Relaxed structures from a DFT study of Si on Zr's site next to Y on Zr's site in ZrO2 (P21/c)

They can include metastable forms and reference structures, such as a clean host or a free molecule. Learned potentials proposed many of the starting structures, and made any amorphous part.

A periodic cell (O96SiYZr46, charge -1), relaxed in HSE06:
144
Lattice="-4.2653 -10.3944 -5.2491 4.2653 -10.3944 5.2491 -11.1837 5.1972 5.2491" pbc="T T T"
Zr -3.385 -10.173 -3.746
O -4.941 -9.079 -2.678
O -4.465 -6.544 -2.498
O -4.502 -11.713 -2.433
O -2.58 -9.459 -1.861
O -2.573 -4.266 -1.878
O -2.606 -14.681 -1.847
O -7.78 -9.522 -1.808
Zr -6.058 -10.612 -1.502
Zr -6.062 -5.441 -1.542
Zr -3.811 -13.21 -1.099
Zr -8.962 -8.022 -1.1
Zr -3.812 -8.029 -1.09
O -7.261 -12.099 -0.772
O -2.12 -12.075 -0.776
O -12.448 -6.872 -0.774
O -7.254 -6.909 -0.79
O -2.119 -6.863 -0.763
O -1.971 -17.267 -0.741
O -0.235 -9.117 -0.159
O -5.376 -14.315 -0.133
O -0.233 -14.298 -0.122
O -10.526 -9.131 -0.118
O -5.379 -9.13 -0.094
O -0.233 -3.968 -0.117
O -10.497 -3.939 -0.136
O -5.376 -3.937 -0.144
O -0.142 -19.452 0.012
O -10.085 -6.467 0.109
O -4.931 -6.465 0.129
O -4.933 -11.657 0.15
O -3.025 -3.504 0.726
O -3.048 -13.893 0.79
O -8.194 -8.689 0.785
O -3.03 -8.714 0.778
O -13.244 -3.574 0.753
O -8.183 -3.489 0.787
Zr -1.286 -18.017 1.1
Zr -6.486 -12.783 1.098
Zr -1.359 -12.776 1.095
Zr -11.649 -7.571 1.091
Zr -6.493 -7.58 1.108
Zr -1.343 -7.561 1.095
Zr -11.642 -2.386 1.076
Zr -6.482 -2.371 1.097
Zr -1.304 -2.355 1.133
Zr 0.833 -10.17 1.433
Zr -4.245 -15.389 1.521
Zr 0.907 -15.387 1.513
Zr -9.403 -10.178 1.522
Zr -4.25 -10.174 1.535
Zr -9.395 -4.975 1.511
Zr -4.239 -4.963 1.507
Zr 0.894 -4.991 1.528
Zr -4.244 0.226 1.529
O -2.543 -16.489 1.843
O -7.697 -11.308 1.833
O -2.555 -11.301 1.847
O -7.688 -6.088 1.824
O -2.593 -6.126 1.847
O -7.691 -0.891 1.835
O -12.831 -6.112 1.855
O -2.553 -0.931 1.853
O -0.625 -9.114 2.449
O -5.819 -14.267 2.494
O -0.664 -14.268 2.5
O -5.81 -9.057 2.511
O -10.963 -9.03 2.496
O -10.942 -3.852 2.491
O -5.813 -3.864 2.478
O -0.669 -3.84 2.5
O -5.826 1.344 2.52
O -5.373 -16.924 2.741
O -0.227 -11.743 2.743
O -10.493 -6.516 2.732
O -0.266 -6.479 2.68
O -10.504 -1.312 2.747
O -5.376 -1.334 2.743
O -10.509 -11.652 2.755
O -5.365 -11.733 2.753
O -5.373 -6.525 2.776
O 1.96 -9.746 3.315
O -8.612 -14.683 3.395
O -3.487 -14.694 3.417
O -8.616 -9.47 3.368
O -3.47 -9.475 3.405
O -8.623 -4.293 3.393
O -3.472 -4.268 3.371
O -8.645 0.922 3.417
Zr -6.945 -15.817 3.715
Zr -12.063 -10.604 3.739
Zr -6.949 -10.639 3.719
Zr -1.773 -10.616 3.739
Zr -12.095 -5.416 3.691
Zr -6.935 -5.412 3.721
Zr -1.784 -5.419 3.718
Zr -12.081 -0.232 3.724
Zr -6.951 -0.198 3.724
Zr -4.687 -13.214 4.148
Zr 0.431 -13.245 4.13
Zr -9.849 -8.025 4.112
Y 0.546 -8.041 4.132
Zr -9.831 -2.811 4.129
Zr -4.693 -2.814 4.129
Zr -9.89 -13.252 4.162
Zr -4.682 -8.019 4.152
Zr -9.902 2.433 4.223
O 2.259 -12.104 4.385
O -8.145 -6.891 4.445
O -8.142 -12.091 4.46
O -2.978 -12.086 4.467
O -3.013 -6.871 4.475
O -8.142 -1.692 4.451
O -6.268 -9.14 5.121
O -6.253 -3.936 5.084
O -1.161 -9.185 5.172
O -10.976 -6.457 5.335
O -5.794 -11.657 5.369
O -0.62 -11.689 5.362
O -10.872 -11.627 5.383
O -0.697 -6.434 5.38
O -10.945 -1.287 5.354
O -5.807 -1.268 5.368
O -5.838 -6.477 5.46
O -10.842 3.781 5.581
O -9.032 -8.807 5.93
O -3.935 -8.703 6.021
O -9.068 -3.546 6.012
O -3.913 -3.535 6.001
O -9.052 1.654 6.01
O 1.272 -8.741 6.115
Zr -7.376 -7.67 6.278
Zr -2.224 -7.577 6.345
Zr -7.368 -2.358 6.356
Zr -5.118 -10.169 6.793
Zr -5.148 -4.909 6.79
O -8.823 -6.382 7.032
O -8.572 -11.316 7.107
O -3.498 -6.155 7.131
O -8.609 -0.933 7.11
O -6.576 -3.714 7.667
O -6.669 -8.993 7.753
O -6.709 -6.362 8.183
Si -8.297 -5.889 8.525

A periodic cell (O96SiYZr46, charge -1), relaxed in DD-r2SCAN (20.6% exact exchange):
144
Lattice="-4.2734 -10.3983 -5.2344 4.2734 -10.3983 5.2344 -11.1317 5.1992 5.2344" pbc="T T T"
Zr -3.398 -10.182 -3.731
O -4.949 -9.079 -2.661
O -4.458 -6.547 -2.49
O -4.496 -11.717 -2.429
O -2.59 -4.284 -1.85
O -2.626 -14.71 -1.816
O -7.788 -9.552 -1.774
O -2.6 -9.485 -1.83
Zr -6.05 -10.613 -1.491
Zr -6.052 -5.436 -1.53
Zr -3.81 -13.21 -1.091
Zr -8.945 -8.019 -1.093
Zr -3.811 -8.026 -1.081
O -1.95 -17.3 -0.755
O -7.231 -12.128 -0.783
O -2.103 -12.103 -0.788
O -12.403 -6.896 -0.785
O -7.22 -6.938 -0.806
O -2.103 -6.885 -0.775
O -5.372 -14.323 -0.122
O -0.244 -14.307 -0.11
O -10.507 -9.137 -0.108
O -5.375 -9.136 -0.083
O -0.247 -9.122 -0.147
O -0.243 -3.968 -0.108
O -10.48 -3.942 -0.125
O -5.37 -3.938 -0.13
O -0.156 -19.47 0.015
O -4.915 -11.66 0.148
O -10.051 -6.468 0.107
O -4.913 -6.465 0.129
O -3.028 -3.485 0.744
O -3.057 -13.873 0.815
O -8.19 -8.666 0.809
O -3.039 -8.694 0.801
O -13.227 -3.55 0.779
O -8.179 -3.466 0.81
Zr -1.284 -18.028 1.103
Zr -6.468 -12.795 1.1
Zr -1.352 -12.786 1.098
Zr -11.614 -7.579 1.093
Zr -6.473 -7.587 1.11
Zr -1.337 -7.568 1.097
Zr -11.607 -2.391 1.078
Zr -6.462 -2.377 1.099
Zr -1.3 -2.358 1.132
Zr 0.83 -10.177 1.436
Zr -4.231 -15.4 1.521
Zr 0.904 -15.397 1.515
Zr -9.375 -10.187 1.522
Zr -4.237 -10.184 1.535
Zr -9.368 -4.983 1.511
Zr -4.227 -4.969 1.51
Zr 0.893 -4.996 1.527
Zr -4.233 0.22 1.532
O -2.512 -16.469 1.822
O -7.655 -11.289 1.811
O -2.525 -11.282 1.826
O -12.777 -6.093 1.836
O -7.644 -6.065 1.801
O -2.565 -6.105 1.827
O -7.648 -0.868 1.814
O -2.53 -0.911 1.837
O -5.804 -14.272 2.497
O -0.663 -14.269 2.506
O -5.795 -9.059 2.514
O -0.627 -9.118 2.455
O -10.934 -9.033 2.499
O -10.913 -3.852 2.494
O -5.799 -3.863 2.485
O -0.667 -3.839 2.502
O -5.81 1.347 2.523
O -5.343 -16.932 2.732
O -10.465 -11.661 2.747
O -5.336 -11.741 2.743
O -0.207 -11.747 2.734
O -10.45 -6.521 2.722
O -0.252 -6.486 2.673
O -10.46 -1.315 2.737
O -5.348 -1.338 2.735
O -5.342 -6.528 2.767
O 1.956 -9.758 3.33
O -8.597 -14.709 3.411
O -3.486 -14.725 3.435
O -8.599 -9.496 3.383
O -3.469 -9.504 3.42
O -8.607 -4.319 3.408
O -3.468 -4.29 3.385
O -8.626 0.901 3.429
Zr -6.913 -15.817 3.709
Zr -12.017 -10.605 3.734
Zr -6.917 -10.64 3.713
Zr -1.756 -10.615 3.733
Zr -12.049 -5.413 3.685
Zr -6.903 -5.408 3.715
Zr -1.764 -5.416 3.712
Zr -12.032 -0.226 3.718
Zr -6.918 -0.194 3.719
Zr -4.662 -13.215 4.141
Zr 0.444 -13.242 4.125
Zr -9.812 -8.023 4.106
Zr -4.658 -8.017 4.145
Y 0.558 -8.042 4.123
Zr -9.792 -2.808 4.122
Zr -4.67 -2.813 4.127
Zr -9.856 -13.253 4.155
Zr -9.861 2.439 4.211
O -8.089 -12.117 4.433
O -2.939 -12.116 4.438
O 2.282 -12.119 4.357
O -8.091 -6.917 4.416
O -2.974 -6.896 4.447
O -8.089 -1.716 4.423
O -6.239 -9.149 5.116
O -6.23 -3.942 5.085
O -1.149 -9.19 5.166
O -0.595 -11.689 5.346
O -10.918 -6.458 5.32
O -10.889 -1.284 5.338
O -5.752 -11.66 5.352
O -10.817 -11.631 5.37
O -5.797 -6.481 5.443
O -0.67 -6.433 5.364
O -5.766 -1.268 5.353
O -10.789 3.786 5.56
O -9.005 -8.783 5.938
O -3.919 -8.685 6.026
O -9.039 -3.527 6.019
O -3.901 -3.518 6.011
O -9.02 1.673 6.015
O 1.267 -8.718 6.126
Zr -7.333 -7.677 6.264
Zr -2.195 -7.585 6.331
Zr -7.326 -2.365 6.344
Zr -5.081 -10.179 6.776
Zr -5.123 -4.921 6.786
O -8.747 -6.349 7.004
O -8.506 -11.294 7.073
O -3.453 -6.14 7.1
O -8.544 -0.91 7.075
O -6.632 -8.994 7.741
O -6.549 -3.718 7.662
O -6.647 -6.355 8.16
Si -8.232 -5.88 8.504

A periodic cell (O96SiYZr46, charge -1), relaxed in r2SCAN:
144
Lattice="-4.2817 -10.4501 -5.2588 4.2817 -10.4501 5.2588 -11.1779 5.2251 5.2588" pbc="T T T"
Zr -3.407 -10.229 -3.749
O -4.967 -9.125 -2.676
O -4.467 -6.581 -2.501
O -4.505 -11.777 -2.439
O -2.598 -4.31 -1.853
O -2.633 -14.788 -1.819
O -7.813 -9.603 -1.778
O -2.609 -9.537 -1.832
Zr -6.068 -10.671 -1.495
Zr -6.069 -5.468 -1.536
Zr -3.824 -13.281 -1.098
Zr -8.977 -8.064 -1.1
Zr -3.825 -8.071 -1.088
O -1.956 -17.391 -0.764
O -7.255 -12.192 -0.791
O -2.109 -12.167 -0.798
O -7.244 -6.977 -0.814
O -12.445 -6.935 -0.795
O -2.109 -6.924 -0.784
O -0.253 -9.167 -0.15
O -5.394 -14.396 -0.123
O -0.248 -14.379 -0.112
O -10.548 -9.183 -0.11
O -5.397 -9.182 -0.085
O -10.521 -3.962 -0.127
O -5.393 -3.959 -0.133
O -0.246 -3.988 -0.109
O -0.161 -19.568 0.012
O -4.929 -11.718 0.15
O -10.083 -6.499 0.108
O -4.927 -6.496 0.131
O -3.07 -13.939 0.824
O -8.22 -8.706 0.818
O -3.052 -8.733 0.811
O -13.277 -3.563 0.789
O -8.209 -3.48 0.819
O -3.041 -3.499 0.752
Zr -1.287 -18.114 1.11
Zr -6.49 -12.855 1.107
Zr -1.356 -12.845 1.104
Zr -11.654 -7.612 1.1
Zr -6.495 -7.62 1.118
Zr -1.341 -7.602 1.105
Zr -11.648 -2.398 1.085
Zr -6.485 -2.385 1.106
Zr -1.304 -2.364 1.138
Zr 0.827 -10.221 1.441
Zr -4.249 -15.473 1.526
Zr 0.903 -15.468 1.52
Zr -9.412 -10.233 1.527
Zr -4.256 -10.23 1.54
Zr -9.404 -5.003 1.516
Zr -4.245 -4.989 1.514
Zr 0.892 -5.017 1.532
Zr -4.252 0.225 1.538
O -2.522 -16.548 1.825
O -7.684 -11.342 1.815
O -2.536 -11.334 1.828
O -12.823 -6.118 1.838
O -7.673 -6.092 1.805
O -2.574 -6.131 1.829
O -7.677 -0.868 1.817
O -2.54 -0.911 1.841
O -5.832 -14.343 2.508
O -0.673 -14.34 2.516
O -0.636 -9.161 2.467
O -10.979 -9.078 2.509
O -5.823 -9.103 2.525
O -10.958 -3.871 2.504
O -5.826 -3.882 2.495
O -0.677 -3.857 2.512
O -5.837 1.354 2.533
O -5.361 -17.018 2.745
O -0.209 -11.807 2.747
O -10.486 -6.555 2.735
O -0.251 -6.519 2.689
O -5.366 -1.345 2.749
O -5.355 -11.8 2.757
O -10.502 -11.722 2.76
O -5.361 -6.562 2.781
O -10.497 -1.323 2.751
O -8.633 -14.786 3.433
O 1.955 -9.805 3.351
O -3.487 -9.556 3.442
O -8.635 -9.549 3.405
O -8.643 -4.345 3.429
O -3.486 -4.316 3.406
O -3.503 -14.803 3.456
O -8.662 0.902 3.451
Zr -6.94 -15.901 3.728
Zr -6.945 -10.698 3.733
Zr -12.095 -5.445 3.703
Zr -6.93 -5.441 3.735
Zr -1.773 -5.447 3.731
Zr -12.078 -0.232 3.737
Zr -6.947 -0.2 3.738
Zr -12.062 -10.662 3.753
Zr -1.765 -10.673 3.752
Zr 0.438 -13.312 4.142
Zr -9.853 -8.068 4.123
Y 0.553 -8.087 4.143
Zr -9.834 -2.827 4.139
Zr -4.694 -2.832 4.144
Zr -9.898 -13.323 4.173
Zr -4.687 -13.285 4.159
Zr -4.681 -8.062 4.163
Zr -9.903 2.448 4.229
O -8.124 -12.181 4.449
O 2.284 -12.183 4.374
O -8.124 -6.956 4.431
O -8.122 -1.728 4.437
O -2.955 -12.18 4.453
O -2.989 -6.935 4.462
O -6.272 -9.195 5.14
O -6.262 -3.962 5.108
O -1.162 -9.236 5.189
O -10.961 -6.489 5.345
O -10.858 -11.689 5.396
O -5.775 -11.718 5.378
O -0.601 -11.747 5.372
O -0.673 -6.467 5.389
O -10.931 -1.29 5.364
O -5.791 -1.274 5.379
O -5.821 -6.511 5.47
O -10.831 3.808 5.586
O -9.046 -8.822 5.972
O -3.923 -3.532 6.044
O -3.941 -8.724 6.06
O -9.08 -3.54 6.051
O -9.06 1.687 6.05
O 1.264 -8.759 6.159
Zr -7.364 -7.71 6.297
Zr -2.208 -7.618 6.363
Zr -7.359 -2.372 6.375
Zr -5.11 -10.225 6.806
Zr -5.151 -4.942 6.816
O -8.786 -6.372 7.031
O -8.545 -11.346 7.101
O -3.472 -6.165 7.127
O -8.582 -0.909 7.102
O -6.589 -3.739 7.699
O -6.668 -9.037 7.777
O -6.679 -6.389 8.201
Si -8.274 -5.909 8.543
